Computed values

SmNiO3 (Pm-3m) by PBEsol+DMFT => largest lasting moment of a d shell in the paramagnet 0.447 μB, largest instantaneous moment of a d shell 1.298 μB, mass enhancement of the quasiparticles 2.366
tetragonal BiNiPd6 (P4/mmm) by DFT-LDA => elastic constant C13 175.8 GPa, elastic constant C33 203.3 GPa, elastic constant C44 70.87 GPa, largest spin moment on one atom 0.526 μB, magnetocrystalline anisotropy (positive for an easy axis) -0.043 meV/atom, magnetocrystalline anisotropy per volume (positive for an easy axis) -0.471 MJ/m³
monoclinic Au3S3Sc3SeTe2 (Cm), lattice parameters set to Au3In3S3Te2Se values by DFT (PBEsol) => mean distance to the nearest neighbour 2.550 Å, mean distance from the Sc site to its 4 nearest neighbours 2.596 Å
TlRbK2Cl4 (P2/m) by DFT (PBEsol) => shear modulus (Hill average) 9.05 GPa, Young's modulus (Hill average) 23.46 GPa, median energy of the optical transitions 8.470 eV, Poisson's ratio (Hill average) 0.297, longitudinal speed of sound in a polycrystal 3.070 km/s